First-principles data

Ge2Ni3Sc in No. 194
functional: DFT-r2SCAN
ΔHf: -0.54 eV/atom

FeCo3B4 in Pm, dilute Na solute
functional: DFT-r2SCAN
Na solution energy E_sol: 2.99 eV
heat of solution of sodium at its solubility limit: 3.13 eV
Na impurity relaxation volume Ω_rel: 4.6 Å3

O6Rh2U(100) slab in No. 136
functional: DFT-r2SCAN
γ_surf: 1.57 J m⁻²

bcc cobalt metal(110) slab
functional: DFT-r2SCAN
vacuum work function: 4.91 eV
measured: Co (P63/mmc): work function = 5 eV (approximate mid-value of reported values)

Gd2C in R-3m
functional: r²SCAN+rVV10
energy barrier for interlayer sliding: 1.82 meV Å⁻²
sliding energy barrier (higher value if there are two interlayer gaps): 1.82 meV Å⁻²

N33Ti32 in No. 215, spin polarisation off
functional: DFT-r2SCAN
mass per unit volume: 5.35 g cm⁻³
cohesive energy per atom: 6.58 eV/atom
D(EF): 0.413 per eV per atom

NiRhGe in Pnma, (112) surface, no spin
functional: DFT-r2SCAN
γ_surf: 1.80 J m⁻²

Ba2Bi3Ca2(10-1) slab in No. 12
functional: DFT-r2SCAN
remark: on (10−1), next to Ba, Bi and Ca
energy barrier for N2 dissociation from the molecularly adsorbed state (r²SCAN): 2.87 eV
r2SCAN activation energy for N2 dissociation from the gas phase: 2.62 eV
r²SCAN co-adsorption energy of adjacent N2 fragments: 1.72 eV
N2 dissociation TS energy (r2SCAN): 2.618 eV

zinc titanium nitride in No. 194
functional: DFT-r2SCAN
atomic volume: 9.8 Å^3/atom

Mg3MnTe4 in I-42m
functional: r²SCAN+rVV10
maximum on-site magnetic moment: 4.41 μ_B
saturation magnetic polarisation Js: 0.00 T
lowest energy among non-FM spin configurations, referenced to FM: -3 meV per magnetic atom

Ge2MgNiO6 in No. 146
functional: r²SCAN+U
atomic volume: 9.7 Å^3/atom

Lu2O7Zr2(132) slab in No. 12
functional: DFT-r2SCAN
γ_surf: 1.21 J m⁻²

osmium disilicide in No. 64
functional: DD-r²SCANH with spin-orbit coupling
calculated VBM–CBM gap: 1.45 eV
measured: band gap = 1.4 eV (β-FeSi2 type, orthorhombic, 300 K, indirect)

Mg2S3Zn in No. 36
functional: r²SCAN+U, scaled to measurement
photoluminescence (PL) emission energy of divalent manganese from r2SCAN with a Hubbard U correction: 2.35 eV

Cu2Ge3O8(100) slab in No. 12
functional: RPBE
remark: on (100), nearest to Cu and O
RPBE energy barrier for dissociative chemisorption of H2(g): 0.76 eV
RPBE transition-state energy for H2 dissociation: 0.76 eV

epsilon-niobium mononitride in No. 194
functional: DFT-r2SCAN
mass per unit volume: 8.21 g cm⁻³
cohesive energy per atom: 6.70 eV/atom
D(EF): 0.597 per eV per atom
measured: NbN (hexagonal): density = 8.43 g/cm³; NbN (phase not stated): cohesive energy = 7.51 eV per atom

MnSn2Te4(0001) slab in No. 166
functional: r²SCAN+rVV10
vacuum work function: 4.95 eV

B4Co5Sc2 in No. 69
functional: DFT-r2SCAN
magnetization M: 0.00 Bohr magnetons per atom

Br2NbSe2(01-1) slab in No. 2
functional: r²SCAN+rVV10
γ_surf: 0.26 J m⁻²

CuSb2Tm in No. 129
functional: DFT-r2SCAN
remark: 4f moments left out
magnetization M: 0.00 Bohr magnetons per atom

Zn11Zr in No. 141
functional: DFT-r2SCAN
atomic volume: 14.7 Å^3/atom

BePd2 in No. 139
functional: DFT-PBEsol
calculated VBM–CBM gap: 0.00 eV

Fe2Ni5Zr2 in No. 12
functional: DFT-r2SCAN
shear modulus μ: 67 GPa
Young's modulus E: 180 GPa

1T-molybdenum(IV) sulfide
functional: r²SCAN+rVV10
ΔHf: -0.71 eV/atom
measured: MoS2 (P63/mmc): formation enthalpy = -276.1 kJ/mol (single crystal, 298 K)